[r²SCAN ΔSCF] amorphous In-Ga-Zn oxide (In:Ga:Zn = 2:1:3), Zn atom (neighbours O at 1.97, 2.02 and 2.04 Å; H at 1.70 Å; nearest metal Zn at 2.99 Å; 1.7 Å from the defect) at two interstitial H from a split H2 (charge 0; as one H on metal and a hydroxyl; the metals nearest to either H are Zn at 1.7 Å, Zn at 1.8 Å, Zn at 2.2 Å, In at 2.6 Å and In at 2.8 Å) (remark: not checked against measurements; a learned potential made the glass): E_B(Zn 2p) − ⟨E_B(Zn 2p, defect-free film)⟩ = 0.17 eV
[HSE06] cubic BN (space group F-43m), substitutional vanadium impurity at the boron site, charge +1, spin 1/2, about D2d symmetry, nucleus: B with 4 N at 1.55 to 1.56 Å, 5.13 Å from the atom with the most spin, mean of 8 alike (remark: in a test radical the isotropic part was over 25% off the all-electron value): ¹¹B isotropic HFCC = 0.33 MHz, A_dip(¹¹B) (A∥ = A_iso + 2A_dip) = 0.17 MHz
[r²SCAN+rVV10 on rescaled r²SCAN geometries] Ti2CN (space group I41/amd), F migration by the interstitial mechanism, at rest F takes a site of N and pushes that atom out (remark: not checked against measurements; the lowest interstitial has a host atom off its site, which may take a high barrier to reach; in the undisturbed crystal it would dissolve less, bind to vacancies much more strongly and perhaps move faster; reaching this path from the most stable site may cost more): activation barrier for 3D migration neglecting zero-point vibrational energy = 2.10 eV, 3D diffusion barrier with r2SCAN zero-point correction = 2.10 eV
[r²SCAN+rVV10] OH-terminated α-cristobalite SiO2(101) with 4.9 single Si-OH groups per nm², band of the rock of CH3 bonded to N (mixed with the antisymmetric N-C stretch of CH3 bonded to N; the 4th highest in wavenumber of 4 such; 4 modes per cell) at the reacting site after the step O-H* + SiMe2(NMe2)2 → O-SiMe(NMe2)2* + CH4, slab model with a cell area of 1.6 nm² (remark: such values missed their lab check in r2SCAN+rVV10; the product may have lower forms): harmonic freq. (intensity-weighted avg.) = 1107 cm^-1, harmonic freq. (deuterated, H → D) = 843 cm^-1
[PBEsol on r²SCAN+rVV10 geometries] a shorted capacitor of wurtzite Al0.67Sc0.33N (0001) between W(110) electrodes, 8 cation planes thick, ordered alloy with zigzag chains of the rarer cation, bcc W strained to fit the film, abrupt single-domain model, with 1/3 N removed for each outermost cation at its top interface, polarized away from the top interface (remark: the same calculation in HSE06 missed its lab check): electron injection barrier at the electrode from which the polarization points away = 0.73 eV, n-type SBH (polarization into the interface) = 1.21 eV, E_F − E_V at the interface that the polarisation points away from = 2.10 eV, p-type Schottky barrier with polarisation pointing towards the interface = 1.63 eV
[r²SCAN ΔSCF] 4H-SiC (space group P6_3mc), antisite carbon on the silicon sublattice next to a substitutional vanadium impurity at the silicon site, 4H polytype, charge +1, on the Si site with 4 C at 1.88 to 1.89 Å and the Si site with 4 C at 1.89 to 1.90 Å, atom: V with 4 C at 1.91 to 1.97 Å, part of the defect (remark: such values missed their lab check, which had only other elements): initial-state V 2p CLS vs. substitutional vanadium (V, not a vacancy) on the Si site in charge state +1 = -0.05 eV
[r2SCAN] a-InGaO (In:Ga = 1:5), In atom (bonded to 5 O; 3.42 Å from the defect) at interstitial H (charge -1; as H on metal; nearest metals Ga at 1.5 Å, Ga at 2.3 Å, Ga at 2.9 Å, Ga at 3.3 Å and In at 3.4 Å) (remark: not checked against measurements; a learned potential made the glass; usually not the lowest form at this charge; without the cell's charged background, about 0.2 eV higher per unit of positive charge; with the core hole its sign may differ): initial-state In 1s binding energy relative to the average for indium in the defect-free film = 0.03 eV, In 1s binding energy shift without final-state effects, relative to the same atom in the absence of the defect = 0.24 eV
[r2SCAN] cubic Ni3Si (space group Pm-3m), Cl bound to the Ni vacancy, Cl with 4 Ni and 4 Si neighbors (remark: not checked against measurements; the small cell strains the interstitial, raising its energy): binding energy of interstitial chlorine to the vacancy excluding ZPE (positive for attraction) = 4.15 eV, binding energy E_b between the vacancy and the Cl interstitial (zero-point vibrations included, positive if binding is favourable) = 4.17 eV
[r2SCAN] amorphous In-Ga-Zn-O (In:Ga:Zn = 1:1:2), O atom (bonded to 1 In, 1 Ga and 1 Zn; 2.75 Å from the defect) at an O vacancy (charge +2; the missing O was bonded to 1 Ga and 3 Zn; nearest metals Zn at 2.2 Å, Zn at 2.3 Å, Zn at 2.3 Å, Ga at 2.7 Å and Zn at 3.2 Å) (remark: such values missed their lab check; a learned potential made the glass): ¹⁷O C_Q = 3.25 MHz, electric field gradient asymmetry parameter = 0.67
[a mean-field microkinetic model on rev-vdW-DF2 (worse than guessing on published processes)] CoSi deposited by thermal ALD on Co/Si-terminated CoSi(100), Co(iPr-amd)2 then SiH2Cl2, doses: 10 Pa for 2 s then 100 Pa for 10 s, with 5 s purges, iPr-amd: N,N'-diisopropylacetamidinate (remark: this model missed its lab check; growth from the precursor alone may be false; the precursor already loosens a ligand as it lands; the model has no sink for the precursor's carbon, so any that stays limits growth; some by-products' volatility is assumed; no growth of CoSi, with solid C favoured; that may be false, as this functional puts deposition too far uphill): net Co deposition per ALD cycle at 300 °C = 0.11 atoms/nm², net Si deposition per ALD cycle at 300 °C = 0.22 atoms/nm²
[TASK] V_O–H complex near the a-HfO2/a-Al2O3 interface, in the amorphous Al2O3, 0.9 Å away from interface 1 (remark: one site in one model; a metastable level in HSE06; includes a wider rearrangement of the stack; the same calculation in HSE06 missed its lab check): trap energy E_T − E_V for the 0/-1 transition, with respect to the a-HfO2 valence band = 3.90 eV
[HSE06 on r²SCAN geometries] amorphous In-Zn oxide (In:Zn = 5:1), O atom (bonded to 3 In and 1 Zn; 3.43 Å from the defect) at an O vacancy holding two H (charge 0; as two H on metals; the missing O was bonded to 3 In; nearest metals In at 1.8 Å, In at 2.2 Å, In at 2.3 Å, In at 3.1 Å and In at 3.3 Å) (remark: such values missed their lab check; a learned potential made the glass; includes a lasting rearrangement of the glass): ¹⁷O C_Q = -1.36 MHz
[r2SCAN] interstitial H near the interface of SiO2 on relaxed Si0.25Ge0.75(001), Si0.25Ge0.75 side of interface 1 at 8.6 Å, 1 Ge + 1 Si bonded (q = +1) and 1 Si bonded (q = -1) (remark: one site in one model; the same calculation in HSE06 missed its lab check): defect transition level (+1/-1) above E_V of Si0.25Ge0.75 = 0.14 eV
[DD-PBE0] H_O in a-InNbO (In:Nb = 5:1), averaged across sites (remark: a learned potential made the glass; not checked against measurements): insertion energy per H into the vacancy from H2 gas, empty charge state 0, filled charge state +1, E_F = CBM (negative means favourable) = 0.10 eV, insertion energy per H into the vacancy from H2 gas, empty charge state +2, filled charge state +1, E_F = CBM (negative means favourable) = -0.34 eV
[harmonic transition-state theory on r²SCAN+rVV10//rev-vdW-DF2] reaction MoH2(Cp)* → MoH2* + (Cp)* on Mo/Si-terminated tetragonal MoSi2(110) (remark: the same calculation in rev-vdW-DF2 missed its lab check on barriers): log10(k_f/s⁻¹) at 200 °C = -8.4, log10(k_f/s⁻¹) at 300 °C = -4.4, log10(k_f/s⁻¹) at 400 °C = -1.7, log₁₀(k_−1/s⁻¹), reverse step, per site with θ = 1 for each reacting adsorbate, T = 300 °C = 8.4
[r²SCAN+rVV10] bare GaN(10-10), reaction NH3 → NH2* + H* (dissociative adsorption), 0.99 nm² cell (remark: this method missed its lab check on barriers): barrier height referenced to the adsorbed state = 0.20 eV, transition state energy with respect to the isolated reactants = -1.44 eV, reverse activation energy = 0.23 eV
[r2SCAN] tetragonal Ta4N3 (space group I4/mmm), aluminum interstitial defect, vacancy-ordered rock-salt structure (remark: not checked against measurements; the ideal crystal is unstable in this method): solution energy of Al relative to bulk Al = 6.03 eV
[RPBE//rev-vdW-DF2] dissociation of adsorbed AlCl3 into AlCl2* and Cl* on Al-terminated Al3Ta(110) bearing 3.6 N(CH3)2 per nm², periodic surface cell of 1.4 square nanometres (remark: no saddle, and the path may rise further): peak energy of the proposed reaction pathway with respect to the adsorbed reactant = 0.95 eV, barrier along the proposed path, relative to the gas-phase reactant = 0.91 eV
[PBEsol on HSE06 geometries] sapphire (Al2O3), substitutional carbon impurity at the oxygen site next to a substitutional calcium impurity at the aluminum site, -1 charge state, S = 1, near-C1 symmetry: total aluminum spin population = 0.14 electrons, total carbon spin population = 1.42 electrons, total calcium spin population = 0.06 electrons, total oxygen spin population = 0.38 electrons
[rev-vdW-DF2] Rh(C2H4)2(acac) adsorbed on Rh(211) precovered with 11.2 H per nm², 1.78 nm² cell, acac: acetylacetonate (remark: this method missed its lab check on clean surfaces): binding energy to the surface (negative if bound) = -1.99 eV, shift in adsorption energy vs. the clean surface (positive if weaker) = 0.77 eV
[r2SCAN] zb-ZnO with 2.08% Se on the anion sublattice, fully relaxed Zn48O47Se supercell (remark: not checked against measurements): cell parameter a = 4.574 Å
[DD-r²SCAN] β-Si3N4 (space group P63/m), Mg on Si's site next to Mg on Si's site, in its lowest form at each charge (remark: the pair may not be bound; not checked against measurements): ΔV_rel (q = -3, E_F = E_V) = 19.8 Å3, ΔV_rel (q = -3, E_F = E_C) = 13.0 Å3
[RPBE on r²SCAN+rVV10 geometries] polar o-phase (Pca21) Hf0.5Zr0.5O2 (001) layer between two grounded Si-terminated CoSi2 (001) contacts, 8 cation planes thick, ordered alloy, fluorite-type CoSi2 strained to fit the film, abrupt single-domain model, polarization counted from cubic fluorite, with 1/2 O added for each outermost cation at its top interface (remark: not checked against measurements; the electrode is strained by up to 5.1%): difference in average electron barrier height of the two interfaces (polarization up minus down) = -0.80 eV, E_up − E_down per unit area = 0.04 J/m^2
[HSE06] zinc-blende GaP (space group F-43m), vacancy of P, net spin 1 μB at charge 0 and 0 μB at charge -1 (remark: one charge is never the lowest (negative U)): mass-weighted lattice relaxation ΔQ between the 0 and -1 charge states = 5.10 amu^½ Å, maximum atomic displacement between charge states 0 and -1 = 0.28 Å
[r²SCAN+rVV10] adsorbed HCOOH on fluorinated bixbyite-phase Y2O3(111) with a bridging F density of 3.1 nm⁻², adsorbed without dissociation, 0.52/nm² (remark: at best metastable, as a reacted form is lower in r2SCAN+rVV10): d_min(O_ads-Y_surf) = 2.24 Å, d_min(C_ads-O_surf) = 1.44 Å, largest C-O bond length change upon adsorption = 0.147 Å, largest O-H bond length change upon adsorption = -0.006 Å, largest C-H bond length change upon adsorption = 0.006 Å
[r2SCAN] one helium atom introduced into the amorphous Ti35Si22N43 structure, no ZPVE, mean of per-cell values (remark: not checked against measurements; the glass itself settled at a site, which makes this unsure; a most stable site has a host atom moved to another place, and a lower one may have been missed; a lowest site has an imaginary mode, so a lower one may exist; a learned potential made the glass): E_sol per atom at the most stable site, He gas reference = 0.42 eV
[PBEsol] rock-salt CaO with 4 Mg for Ca in 16 formula units, one quasi-random cell, stress-free, space group Cm, pseudocubic axes a ≤ b ≤ c, single domain at 0 K and fixed strain (remark: the same calculation in r2SCAN+rVV10 missed its lab check): ⟨ε_s⟩ = 21.0, static ε_r (E ∥ a) = 18.0, static κ along the b axis = 18.0, static dielectric constant along c = 27.0
[LAK on r²SCAN geometries] SiGe (F-43m) with Zn on 3.12% of the Si sites (7.3×10²⁰ cm⁻³), ordered alloy, periodic array of neutral dopants, at the undoped r2SCAN lattice, no spin-orbit coupling (remark: not checked against measurements): hole–dopant coupling strength (RMS matrix element × cell volume, Δk = 0.57 Å⁻¹, 0.34 eV from the VBM) = 170 eV Å³
[ωB97M-V/SMD//B3LYP-D4 with 12 explicit outer waters plus a DLPNO-CCSD(T) correction found without them] the aqueous equilibrium [Au(C3H3O4)(H2O)3]²⁺ ⇌ [Au(C3H3O4)(OH)(H2O)2]⁺ + H⁺, ligand, in any protonation state: malonate (remark: the same calculation in ωB97M-V/SMD missed its lab check; the method's mean absolute error on like measurements is 1.9 log units; a species may have a lower form): pKa (25 °C) = -4.8
[r²SCAN+rVV10 with HSE06 band edges] rock-salt PbSe (space group Fm-3m), interstitial Au, in the growth that favours it most, with chemical potentials relative to the elements of 0 eV for Au (remark: a lower state may be missing; not checked against measurements): formation energy at the VBM for charge state +1 = 0.99 eV, formation energy at the VBM for charge state -1 = 2.88 eV, defect formation energy at mid-gap = 1.35 eV
[HISS] H interstitial in amorphous In-Ge-O (In:Ge = 5:1) (remark: a learned potential made the glass; not checked against measurements): σ[ε(+1/-1)] across samples (lowest-energy site for each q, only the hydride for q = -1) = 0.19 eV
[r2SCAN] an O vacancy with added F near the interface of monoclinic HfO2(001) on amorphous SiO2, 5.9 Å into the monoclinic HfO2 from interface 1 (remark: one site in one model; not checked against measurements): binding energy (positive if bound) relative to interstitial F 3.4 Å into the monoclinic HfO2 (Fermi level at the VBM of monoclinic HfO2) = 4.00 eV, binding energy (positive if bound) relative to interstitial F 3.4 Å into the monoclinic HfO2 (Fermi level at mid-gap of monoclinic HfO2) = 4.00 eV, binding energy (positive if bound) relative to interstitial F 3.4 Å into the monoclinic HfO2 (Fermi level at the CBM of monoclinic HfO2) = 0.95 eV